Computed values

compound  space group  system  method  surface energy [J/m²]
AgPSn2 (10-17) surface  R-3m, #166  -  DFT-r2SCAN  0.51
Sc16O15  R-3m  (10-11) surface  r²SCAN+rVV10  1.55